Relaxed structures from a DFT study of these cases:
- C on Si's site with added H near the interface of SiO2 on the polar faces of 4H-SiC
- C on Si's site near the interface of SiO2 on the polar faces of 4H-SiC

They can include metastable forms and reference structures, such as a clean host or a free molecule. Learned potentials proposed many of the starting structures, and made any amorphous part.

A periodic cell (C92H9O63Si119, charge +1), relaxed in r2SCAN:
283
Lattice="11.0972 0 0 -0.4268 11.089 0 -0.8096 0.6209 25.9901" pbc="T T T"
C 4.062 4.692 0.515
C 3.185 7.651 0.606
C 7.951 1.06 0.716
C 4.913 1.668 0.659
C 0.956 5.328 0.731
C 6.28 6.986 0.706
C 8.161 8.894 0.716
C 2.298 10.569 0.735
C 10.795 0.131 0.781
C 1.859 2.403 0.766
C 9.954 3.167 0.831
C 7.021 3.93 0.781
C 0.154 8.322 0.759
C 5.277 9.862 0.772
C 7.675 7.474 1.113
Si 2.721 5.88 1.188
Si 10.612 6.611 1.228
Si 3.605 2.933 1.252
Si 5.763 5.186 1.302
Si 4.878 8.134 1.323
Si 1.866 8.818 1.331
Si 7.005 10.334 1.262
Si 1.434 0.673 1.383
Si 6.593 2.2 1.352
Si 0.585 3.623 1.401
Si 9.944 9.471 1.38
Si 4.006 11.07 1.365
Si 9.604 1.427 1.512
Si 8.633 4.486 1.506
C 8.633 6.557 1.669
C 2.776 5.839 3.124
C 8.002 7.184 3.148
C 6.603 2.133 3.233
C 3.623 2.896 3.167
C 5.747 5.107 3.194
C -0.189 6.541 3.218
C 4.906 8.057 3.191
C 1.918 8.791 3.212
C 10.008 9.496 3.249
C 7.053 10.285 3.165
C 4.035 11.028 3.233
C 1.472 0.658 3.256
C 9.605 1.371 3.337
C 0.625 3.6 3.273
C 8.735 4.303 3.339
Si 5.316 3.373 3.844
Si 2.344 4.123 3.827
Si 4.461 6.328 3.822
Si 1.494 7.044 3.818
Si 6.641 8.521 3.762
Si 6.176 0.406 3.854
Si 3.187 1.171 3.86
Si 0.216 1.888 3.925
Si 8.308 2.597 3.922
Si 10.464 4.847 3.897
Si 7.449 5.533 3.893
Si 9.664 7.762 3.873
Si 3.619 9.292 3.854
Si 0.632 10.011 3.871
Si 8.745 10.729 3.893
C 6.183 0.391 5.744
C 5.326 3.363 5.742
C 2.355 4.111 5.735
C 4.468 6.324 5.722
C 1.506 7.056 5.731
C 6.629 8.524 5.679
C 3.626 9.283 5.745
C 3.195 1.156 5.758
C 0.211 1.879 5.797
C 8.305 2.602 5.792
C 10.456 4.834 5.778
C 7.451 5.575 5.765
C 9.606 7.783 5.759
C 0.636 10.011 5.764
C 8.741 10.733 5.77
Si 1.492 0.65 6.405
Si 9.592 1.372 6.397
Si 6.595 2.113 6.386
Si 3.623 2.877 6.39
Si 0.651 3.613 6.387
Si 8.744 4.337 6.384
Si 5.738 5.093 6.372
Si 2.772 5.831 6.379
Si -0.196 6.559 6.374
Si 7.891 7.304 6.362
Si 4.909 8.044 6.351
Si 1.922 8.775 6.381
Si 10.027 9.509 6.395
Si 7.035 10.248 6.376
Si 4.049 11.005 6.388
C 7.877 7.316 8.237
C 1.491 0.651 8.294
C 9.59 1.37 8.265
C 6.589 2.106 8.266
C 3.625 2.868 8.288
C 0.656 3.611 8.264
C 8.742 4.338 8.258
C 5.737 5.093 8.251
C 2.772 5.826 8.279
C -0.199 6.566 8.251
C 4.907 8.047 8.253
C 1.921 8.78 8.275
C 10.025 9.516 8.281
C 7.027 10.255 8.274
C 4.047 11.002 8.284
Si 7.003 3.838 8.847
Si 9.177 6.097 8.835
Si 7.884 0.895 8.917
Si 4.892 1.633 8.945
Si 1.92 2.384 8.93
Si 10.051 3.088 8.86
Si 4.043 4.592 8.924
Si 1.065 5.331 8.917
Si 6.178 6.814 8.892
Si 3.204 7.55 8.914
Si 0.212 8.284 8.906
Si 8.31 9.028 8.907
Si 5.322 9.765 8.92
Si 2.344 10.504 8.918
Si -0.651 11.246 8.915
C 10.059 3.078 10.721
C 6.992 3.83 10.7
C 9.171 6.104 10.685
C 7.885 0.902 10.83
C 1.917 2.392 10.836
C 4.047 4.593 10.833
C 1.061 5.328 10.828
C 6.176 6.813 10.793
C 3.204 7.552 10.825
C 0.204 8.28 10.799
C 8.305 9.029 10.805
C 5.319 9.766 10.83
C 2.337 10.507 10.809
C -0.658 11.256 10.807
C 4.888 1.632 10.876
Si 8.74 4.338 11.116
Si 1.482 0.658 11.418
Si 5.779 5.076 11.403
Si -0.248 6.546 11.41
Si 7.891 7.284 11.402
Si 1.908 8.783 11.429
Si 10.023 9.526 11.408
Si 9.594 1.408 11.459
Si 6.614 2.144 11.461
Si 3.609 2.884 11.507
Si 0.613 3.606 11.463
Si 2.773 5.828 11.464
Si 4.911 8.043 11.473
Si 7.028 10.262 11.452
Si 4.031 10.979 11.488
C 8.744 4.324 12.841
C 1.483 0.662 13.278
C 5.821 5.064 13.289
C -0.279 6.519 13.316
C 7.907 7.256 13.303
C 1.886 8.78 13.309
C 10.022 9.542 13.282
C 7.025 10.264 13.347
C 9.588 1.436 13.439
C 6.626 2.157 13.401
C 0.572 3.612 13.418
C 2.789 5.843 13.374
C 4.924 8.037 13.423
C 4.026 10.962 13.416
C 3.59 2.905 13.472
Si 7.643 5.423 13.817
Si 8.362 2.863 13.897
Si 10.202 4.778 13.866
Si 4.558 6.281 13.942
Si 1.427 7.056 13.912
Si 9.602 7.8 13.87
Si 0.624 10.029 13.896
Si 8.735 10.763 13.945
Si 6.172 0.411 13.984
Si 3.17 1.133 13.972
Si 0.228 1.862 13.995
Si 5.353 3.394 13.976
Si 6.666 8.51 13.981
Si 3.563 9.197 14.049
Si 2.253 4.178 14.051
C 8.727 4.39 15.166
H 1.27 7.131 15.361
O 9.539 7.937 15.505
O 0.677 10.202 15.546
O 6.04 0.418 15.61
O 2.963 1.023 15.609
O 5.509 3.597 15.616
O 4.785 6.141 15.581
O 6.984 8.554 15.621
O 8.735 10.511 15.583
O 0.423 1.654 15.662
O 2 4.458 15.674
O 3.342 8.918 15.677
Si 8.484 8.999 16.147
Si 1.528 0.545 16.214
H 8.708 4.432 16.253
Si 5.179 4.885 16.538
H 10.384 1.734 17.087
Si 2.398 5.101 17.112
O 2.454 6.718 17.128
Si 3.049 8.228 17.127
Si 6.204 0.743 17.165
O 7.417 1.792 17.333
O 3.877 4.529 17.437
O 6.263 5.257 17.679
O 8.734 8.957 17.724
O 4.869 1.421 17.817
O 1.204 11.51 17.823
O 4.472 8.222 17.894
O 6.062 10.411 17.916
O 9.996 1.53 17.951
O 2.004 9.072 18.046
O 1.488 4.552 18.337
Si 8.592 2.162 18.379
O 8.71 3.777 18.536
O 8.937 6.481 18.719
Si 5.573 9.074 18.684
Si 1.405 10.303 18.895
Si 8.374 7.983 18.954
O 6.758 8.058 19.077
Si 4.534 2.224 19.184
O 2.969 2.578 19.326
Si 5.867 5.033 19.272
O 5.478 3.474 19.467
Si 8.684 5.078 19.502
O 0.007 10.04 19.641
Si 1.856 3.692 19.671
H 4.81 5.925 19.739
O 8.146 1.457 19.778
O 4.917 9.591 20.09
O 2.462 10.619 20.135
O 0.501 2.991 20.227
O 7.21 5.232 20.156
O 9.018 8.585 20.3
O 4.918 1.173 20.38
Si 3.986 10.77 20.606
O 9.777 4.871 20.669
Si 10.06 9.694 20.824
O 2.417 4.646 20.887
Si 8.664 1.177 21.267
Si -0.537 3.613 21.322
O 9.214 10.981 21.34
O 1.061 6.716 21.746
O 9.496 2.478 21.761
O -0.219 9.051 22.067
O 7.293 0.925 22.173
Si 1.645 5.26 22.18
O 4.34 10.703 22.307
O 0.398 4.239 22.514
Si 0.218 7.664 22.753
H 3.642 10.443 22.973
Si 5.664 11.598 23.139
O 10.015 6.836 23.256
O 2.545 5.534 23.5
O 5.189 1.567 23.878
O 1.203 7.972 24.011
O 8.836 4.566 24.148
O 4.13 3.738 24.236
O 6.769 8.189 24.244
O 5.058 6.041 24.344
O 4.003 8.292 24.259
O 2.425 10.178 24.259
O 6.112 10.564 24.254
O -0.029 11.272 24.334
O 2.613 1.615 24.351
O 9.776 2.119 24.372
O 8.651 10.453 24.385
Si 3.662 5.208 24.63
Si 9.727 5.907 24.55
Si 4.043 2.257 24.792
Si 5.366 7.555 24.806
Si 2.477 8.599 24.764
Si 7.314 9.635 24.835
Si 10.039 0.608 24.922
Si 1.477 11.355 24.896
Si 8.791 3.221 25.087
O 7.447 2.18 25.309
O 0.072 5.568 25.28
H 0.969 3.049 25.661
H 6.291 4.543 25.68
O 8.985 6.767 25.685
H -0.663 8.964 25.654
H 4.44 10.488 25.672

A periodic cell (C92H9O63Si119, charge +1), relaxed in r2SCAN:
283
Lattice="11.0972 0 0 -0.4268 11.089 0 -0.8096 0.6209 25.9901" pbc="T T T"
C 4.075 4.656 0.503
C 4.929 1.631 0.646
C 3.211 7.617 0.625
C 7.971 1.002 0.722
C 1.881 2.391 0.749
C 0.926 5.319 0.742
C 2.321 10.562 0.746
C 10.833 0.107 0.767
C 9.992 3.088 0.775
C 7.031 3.871 0.767
C 6.36 6.902 0.77
C 0.202 8.296 0.786
C 8.247 8.831 0.766
C 5.308 9.813 0.782
C 9.03 6.213 0.928
Si 3.632 2.901 1.239
Si 2.75 5.86 1.175
Si 6.598 2.148 1.342
Si 5.775 5.14 1.307
C 7.864 7.321 1.349
Si 4.931 8.083 1.346
Si 1.921 8.82 1.339
Si 7.037 10.269 1.289
Si 1.46 0.659 1.38
Si 0.596 3.581 1.386
Si 8.7 4.342 1.408
Si -0.256 6.627 1.447
Si 9.977 9.472 1.383
Si 4.035 11.04 1.362
Si 9.626 1.373 1.496
C 7.881 7.313 3.015
C 2.752 5.84 3.116
C 6.6 2.143 3.223
C 3.622 2.896 3.156
C 5.73 5.104 3.185
C 4.883 8.067 3.21
C 1.913 8.803 3.22
C 10.009 9.521 3.247
C 7.041 10.307 3.183
C 4.038 11.032 3.234
C 1.472 0.667 3.252
C 9.604 1.389 3.321
C 0.62 3.608 3.253
C 8.737 4.351 3.257
C -0.219 6.573 3.278
Si 5.314 3.379 3.838
Si 2.344 4.122 3.82
Si 7.443 5.607 3.803
Si 4.451 6.336 3.818
Si 1.502 7.072 3.847
Si 9.57 7.802 3.838
Si 6.608 8.555 3.783
Si 6.173 0.423 3.857
Si 3.189 1.175 3.855
Si 0.214 1.893 3.918
Si 8.298 2.626 3.89
Si 10.448 4.841 3.887
Si 3.613 9.305 3.862
Si 0.627 10.024 3.876
Si 8.733 10.75 3.891
C 6.174 0.411 5.742
C 5.318 3.377 5.731
C 2.346 4.122 5.724
C 7.448 5.61 5.702
C 4.454 6.338 5.713
C 1.494 7.071 5.735
C 9.572 7.801 5.727
C 6.606 8.551 5.691
C 3.613 9.299 5.749
C 3.188 1.169 5.751
C 0.204 1.895 5.786
C 8.298 2.631 5.761
C 10.446 4.846 5.756
C 0.626 10.025 5.763
C 8.729 10.755 5.764
Si 5.735 5.111 6.344
Si 1.485 0.665 6.401
Si 9.582 1.395 6.383
Si 6.589 2.133 6.375
Si 3.617 2.89 6.383
Si 0.643 3.626 6.378
Si 8.728 4.365 6.357
Si 2.763 5.841 6.378
Si -0.22 6.578 6.356
Si 7.868 7.325 6.351
Si 4.894 8.061 6.354
Si 1.912 8.795 6.386
Si 10.011 9.526 6.383
Si 7.021 10.269 6.379
Si 4.041 11.022 6.388
C 9.579 1.389 8.25
C 8.73 4.359 8.232
C 5.733 5.111 8.227
C -0.213 6.583 8.231
C 7.865 7.331 8.223
C 4.894 8.062 8.249
C 1.482 0.668 8.285
C 6.583 2.124 8.252
C 3.616 2.884 8.277
C 0.646 3.628 8.251
C 2.762 5.841 8.27
C 1.91 8.796 8.271
C 10.013 9.531 8.266
C 7.017 10.274 8.27
C 4.038 11.019 8.279
Si 10.039 3.107 8.846
Si 6.995 3.857 8.833
Si 9.164 6.113 8.822
Si 7.875 0.914 8.911
Si 4.885 1.65 8.938
Si 1.911 2.401 8.923
Si 4.038 4.608 8.912
Si 1.054 5.347 8.905
Si 6.168 6.829 8.883
Si 3.193 7.565 8.911
Si 0.2 8.3 8.897
Si 8.299 9.043 8.898
Si 5.312 9.781 8.917
Si 2.334 10.521 8.914
Si -0.662 11.263 8.904
C 10.05 3.094 10.706
C 6.986 3.847 10.683
C 9.163 6.118 10.669
C 7.878 0.919 10.819
C 1.908 2.408 10.826
C 4.04 4.609 10.818
C 1.052 5.343 10.814
C 6.168 6.828 10.779
C 3.196 7.567 10.816
C 0.195 8.294 10.786
C 8.297 9.043 10.792
C 5.311 9.781 10.82
C 2.328 10.523 10.8
C -0.667 11.272 10.794
C 4.881 1.649 10.864
Si 8.732 4.354 11.105
Si 1.472 0.674 11.411
Si 5.772 5.091 11.392
Si -0.257 6.56 11.399
Si 7.883 7.298 11.39
Si 1.898 8.797 11.42
Si 10.014 9.541 11.399
Si 7.021 10.277 11.443
Si 9.587 1.423 11.452
Si 6.607 2.162 11.451
Si 3.602 2.9 11.5
Si 0.604 3.621 11.457
Si 2.765 5.843 11.454
Si 4.903 8.058 11.465
Si 4.023 10.996 11.48
C 8.738 4.338 12.829
C 1.476 0.675 13.268
C 5.815 5.078 13.273
C -0.285 6.532 13.301
C 7.901 7.269 13.288
C 1.878 8.794 13.295
C 10.016 9.556 13.268
C 7.02 10.277 13.332
C 9.583 1.45 13.431
C 6.62 2.174 13.383
C 0.564 3.624 13.411
C 2.782 5.856 13.361
C 4.919 8.051 13.408
C 4.019 10.978 13.403
C 3.583 2.919 13.462
Si 7.636 5.436 13.805
Si 8.355 2.877 13.886
Si 10.195 4.791 13.858
Si 4.553 6.295 13.929
Si 1.42 7.07 13.901
Si 9.596 7.813 13.855
Si 0.618 10.043 13.89
Si 8.729 10.775 13.937
Si 6.168 0.427 13.969
Si 3.163 1.145 13.965
Si 0.223 1.872 13.997
Si 5.347 3.409 13.966
Si 2.245 4.192 14.046
Si 6.662 8.524 13.971
Si 3.556 9.212 14.037
C 8.719 4.404 15.155
H 1.261 7.144 15.348
O 9.538 7.946 15.487
O 0.672 10.21 15.537
O 6.053 0.44 15.587
O 2.955 1.03 15.598
O 5.509 3.617 15.6
O 4.784 6.156 15.561
O 6.988 8.563 15.605
O 8.734 10.52 15.571
O 0.421 1.657 15.66
O 1.989 4.475 15.666
O 3.328 8.935 15.656
Si 8.487 9.007 16.14
Si 1.528 0.546 16.223
H 8.699 4.444 16.241
Si 5.179 4.905 16.527
H 10.377 1.721 17.121
Si 2.393 5.123 17.104
O 2.437 6.739 17.106
Si 3.075 8.236 17.114
Si 6.206 0.745 17.151
O 7.427 1.786 17.338
O 3.873 4.556 17.418
O 6.268 5.273 17.661
O 8.756 8.953 17.71
O 4.866 1.444 17.759
O 4.535 8.17 17.796
O 1.216 11.505 17.826
O 6.071 10.401 17.867
O 9.993 1.508 17.984
O 2.082 9.099 18.064
O 1.493 4.573 18.337
Si 8.585 2.141 18.406
O 8.715 3.762 18.55
Si 5.574 9.061 18.637
O 8.946 6.474 18.718
Si 8.388 7.983 18.945
Si 1.472 10.323 18.93
O 6.777 8.065 19.057
Si 4.542 2.211 19.154
O 2.976 2.589 19.3
Si 5.865 5.037 19.254
O 5.472 3.481 19.425
Si 8.682 5.072 19.502
O 0.058 10.018 19.649
Si 1.865 3.692 19.658
H 4.813 5.934 19.723
O 8.131 1.44 19.802
O 4.853 9.551 19.988
O 7.205 5.233 20.148
O 0.505 2.999 20.213
O 2.496 10.663 20.164
O 4.961 1.163 20.309
O 9.049 8.581 20.287
O 9.767 4.867 20.683
Si 4.046 10.76 20.662
Si 10.089 9.694 20.812
O 2.413 4.638 20.895
Si 8.652 1.15 21.294
Si -0.542 3.594 21.308
O 9.246 10.977 21.331
O 9.5 2.464 21.753
O 1.024 6.679 21.78
O -0.223 9.041 22.083
Si 1.636 5.228 22.188
O 4.487 10.654 22.226
O 7.349 0.889 22.255
O 0.379 4.217 22.524
Si 0.208 7.661 22.764
Si 5.606 11.468 23.074
O 9.932 6.867 23.244
O 2.536 5.486 23.519
O 5.24 1.499 23.903
O 1.185 7.912 24.044
O 8.792 4.486 24.102
O 4.164 3.693 24.23
O 9.795 2.069 24.334
O 5.088 6.002 24.348
O 6.809 8.131 24.304
O 4.01 8.232 24.328
O 2.396 10.121 24.329
O 6.114 10.496 24.274
O -0.006 11.237 24.335
O 2.622 1.594 24.359
Si 9.598 5.861 24.443
O 8.68 10.41 24.399
Si 3.686 5.159 24.614
Si 4.083 2.193 24.759
H 7.718 7.313 24.808
Si 2.474 8.572 24.774
Si 5.345 7.504 24.888
Si 7.324 9.663 24.894
Si 1.503 11.325 24.895
Si 9.643 11.657 24.905
Si 8.788 3.127 25.049
O 7.463 2.11 25.313
O -0.139 5.72 25.298
O 8.46 6.771 25.371
H 0.996 3.018 25.643
H 6.254 4.481 25.664
H -0.629 8.875 25.68
H 4.47 10.443 25.681

A periodic cell (C92H9O63Si119, charge -1), relaxed in r2SCAN:
283
Lattice="11.0972 0 0 -0.4268 11.089 0 -0.8096 0.6209 25.9901" pbc="T T T"
C 4.055 4.638 0.532
C 6.398 6.952 0.619
C 3.209 7.651 0.631
C 7.995 1.093 0.72
C 4.963 1.654 0.694
C 8.314 8.901 0.738
C 5.337 9.854 0.748
C 10.862 0.24 0.8
C 1.897 2.454 0.773
C 7.051 3.927 0.803
C 0.886 5.431 0.768
C 9.093 6.236 0.788
C 0.226 8.371 0.824
C 2.336 10.612 0.761
C 9.995 3.19 0.865
Si 5.792 5.197 1.249
Si 2.72 5.894 1.155
C 7.936 7.355 1.248
Si 7.09 10.312 1.215
Si 3.647 2.924 1.268
Si 4.969 8.108 1.266
Si 1.48 0.728 1.397
Si 6.628 2.211 1.369
Si 0.599 3.676 1.377
Si 8.734 4.491 1.399
Si 1.936 8.864 1.35
Si 10.009 9.565 1.373
Si 4.062 11.066 1.367
Si 9.642 1.478 1.505
Si 10.791 6.683 1.457
C 7.889 7.37 2.987
C 2.754 5.882 3.119
C 3.636 2.932 3.185
C 5.739 5.165 3.163
C 4.903 8.106 3.168
C 1.929 8.851 3.237
C 7.058 10.361 3.153
C 4.057 11.066 3.244
C 1.494 0.721 3.275
C 9.611 1.453 3.342
C 6.614 2.197 3.25
C 0.634 3.67 3.267
C 8.739 4.417 3.278
C -0.226 6.644 3.309
C 10.027 9.591 3.255
Si 6.626 8.602 3.738
Si 6.195 0.466 3.843
Si 5.33 3.437 3.828
Si 2.353 4.169 3.82
Si 7.453 5.672 3.782
Si 4.46 6.384 3.788
Si 1.5 7.117 3.838
Si 9.567 7.862 3.824
Si 3.635 9.336 3.845
Si 3.209 1.214 3.863
Si 0.225 1.952 3.916
Si 8.312 2.696 3.89
Si 10.449 4.906 3.885
Si 0.641 10.074 3.876
Si 8.742 10.808 3.876
C 6.186 0.451 5.744
C 5.328 3.423 5.737
C 2.356 4.161 5.737
C 7.452 5.658 5.706
C 4.462 6.381 5.706
C 1.502 7.111 5.742
C 9.573 7.851 5.734
C 6.613 8.595 5.679
C 3.627 9.334 5.748
C 3.203 1.205 5.767
C 0.215 1.937 5.796
C 8.308 2.676 5.774
C 10.455 4.889 5.769
C 0.636 10.066 5.774
C 8.736 10.799 5.766
Si 5.744 5.156 6.335
Si -0.215 6.622 6.347
Si 7.871 7.37 6.341
Si 4.906 8.098 6.34
Si 1.494 0.704 6.399
Si 9.589 1.436 6.377
Si 6.599 2.174 6.367
Si 3.628 2.93 6.38
Si 0.65 3.668 6.376
Si 8.734 4.41 6.351
Si 2.773 5.882 6.369
Si 1.923 8.831 6.378
Si 10.016 9.569 6.377
Si 7.03 10.306 6.366
Si 4.055 11.055 6.381
C 8.735 4.392 8.24
C 5.738 5.142 8.232
C -0.208 6.617 8.236
C 7.87 7.363 8.227
C 1.488 0.7 8.294
C 9.585 1.42 8.256
C 6.589 2.154 8.257
C 3.624 2.914 8.286
C 0.652 3.659 8.26
C 2.77 5.872 8.275
C 4.901 8.092 8.251
C 1.919 8.826 8.276
C 10.019 9.564 8.272
C 7.023 10.303 8.273
C 4.046 11.046 8.285
Si 10.044 3.136 8.845
Si 7 3.886 8.831
Si 9.168 6.144 8.818
Si 7.881 0.942 8.907
Si 4.891 1.677 8.936
Si 1.918 2.43 8.923
Si 4.044 4.637 8.91
Si 1.06 5.378 8.901
Si 6.174 6.858 8.879
Si 3.201 7.594 8.907
Si 0.206 8.33 8.893
Si 8.305 9.073 8.894
Si 5.32 9.808 8.914
Si 2.341 10.55 8.913
Si -0.657 11.293 8.903
C 10.053 3.113 10.713
C 6.988 3.866 10.689
C 9.167 6.137 10.673
C 7.882 0.938 10.827
C 1.912 2.427 10.834
C 4.044 4.627 10.826
C 1.056 5.362 10.819
C 6.171 6.847 10.783
C 3.2 7.586 10.821
C 0.199 8.315 10.791
C 8.301 9.064 10.796
C 5.316 9.8 10.827
C 2.332 10.542 10.806
C -0.663 11.292 10.802
C 4.884 1.666 10.872
Si 8.735 4.372 11.106
Si 1.476 0.692 11.416
Si 5.776 5.109 11.393
Si -0.252 6.579 11.396
Si 7.887 7.316 11.386
Si 1.903 8.816 11.421
Si 10.018 9.56 11.4
Si 7.025 10.294 11.445
Si 9.59 1.44 11.457
Si 6.61 2.178 11.454
Si 3.605 2.916 11.503
Si 0.606 3.638 11.457
Si 2.769 5.86 11.456
Si 4.907 8.074 11.465
Si 4.025 11.012 11.483
C 8.739 4.346 12.833
C 1.477 0.685 13.277
C 5.817 5.086 13.28
C -0.282 6.541 13.3
C 7.904 7.278 13.284
C 1.881 8.803 13.301
C 10.018 9.566 13.274
C 7.022 10.284 13.34
C 9.584 1.456 13.449
C 6.621 2.179 13.395
C 0.563 3.63 13.417
C 2.783 5.864 13.369
C 4.921 8.056 13.414
C 4.017 10.984 13.411
C 3.583 2.926 13.473
Si 7.638 5.446 13.807
Si 9.599 7.82 13.849
Si 8.356 2.886 13.893
Si 10.196 4.801 13.86
Si 4.554 6.3 13.938
Si 1.421 7.079 13.904
Si 0.62 10.05 13.894
Si 6.165 0.428 13.977
Si 3.161 1.15 13.98
Si 0.226 1.877 14.013
Si 5.348 3.415 13.971
Si 6.663 8.527 13.968
Si 3.559 9.213 14.048
Si 8.729 10.776 13.954
Si 2.243 4.199 14.052
C 8.72 4.416 15.161
H 1.259 7.152 15.351
O 9.542 7.935 15.481
O 0.673 10.205 15.542
O 6.029 0.41 15.593
O 2.95 1.024 15.614
O 5.509 3.612 15.606
O 4.782 6.149 15.571
O 6.986 8.542 15.602
O 8.73 10.494 15.589
O 0.424 1.649 15.678
O 1.974 4.466 15.67
O 3.338 8.909 15.668
Si 1.526 0.531 16.248
H 8.7 4.453 16.248
Si 8.482 8.977 16.15
Si 5.167 4.893 16.537
H 10.344 1.683 17.14
Si 2.375 5.092 17.121
O 2.423 6.709 17.112
Si 3.074 8.202 17.126
Si 6.185 0.664 17.167
O 7.396 1.71 17.354
O 3.858 4.529 17.413
O 6.245 5.247 17.683
O 8.744 8.86 17.715
O 4.842 1.321 17.807
O 4.525 8.116 17.825
O 6.083 10.31 17.84
O 1.207 11.456 17.849
O 9.955 1.411 17.983
O 2.082 9.066 18.065
O 1.481 4.526 18.345
Si 8.55 2.031 18.44
O 8.654 3.652 18.572
O 8.904 6.351 18.708
Si 5.577 9.002 18.661
Si 8.384 7.875 18.948
Si 1.467 10.268 18.963
O 6.773 7.994 19.072
Si 4.51 2.125 19.184
O 2.947 2.523 19.269
Si 5.832 4.964 19.269
O 5.45 3.402 19.39
Si 8.646 4.964 19.527
Si 1.823 3.61 19.664
H 4.772 5.845 19.75
O 0.063 9.927 19.669
O 8.103 1.287 19.81
O 4.875 9.538 19.997
O 0.449 2.894 20.147
O 7.167 5.153 20.169
O 2.502 10.593 20.188
O 9.089 8.428 20.271
O 4.913 1.123 20.379
O 9.719 4.717 20.695
Si 4.045 10.702 20.731
Si -0.984 9.536 20.848
O 2.366 4.508 20.921
Si 8.627 0.968 21.311
Si -0.583 3.433 21.301
O 9.226 10.807 21.315
O 9.481 2.282 21.742
O 0.968 6.496 21.837
O -0.197 8.874 22.088
Si 1.553 5.045 22.238
O 7.326 0.707 22.256
O 4.479 10.55 22.284
O 0.346 3.981 22.508
Si 0.105 7.459 22.835
H 6.607 6.833 23.052
Si 5.698 11.173 23.18
O 9.872 6.683 23.269
O 6.264 7.66 23.403
O 2.413 5.175 23.6
O 5.392 1.174 24.138
O 1.145 7.754 24.061
O 4.299 3.559 24.242
O 6.33 10.028 24.157
O 2.786 1.519 24.349
O 3.864 8.206 24.276
O 2.145 10.058 24.295
O -0.005 11.638 24.343
O 9.762 2.469 24.408
O 4.893 5.882 24.382
O 8.676 10.845 24.413
O 8.395 4.96 24.457
O 8.517 8.183 24.503
Si 5.242 7.432 24.65
Si 3.613 4.962 24.663
Si 4.233 2.074 24.817
Si 9.111 6.558 24.793
Si 2.36 8.53 24.766
Si 10.064 0.943 24.934
Si 7.761 9.562 24.857
Si 1.479 11.378 24.903
Si 8.691 3.488 25.128
O 7.446 2.312 25.347
O -0.432 6.098 25.402
H 4.483 10.471 25.646
H 1.022 3.074 25.665
H 6.281 4.538 25.702
H -0.612 8.936 25.72
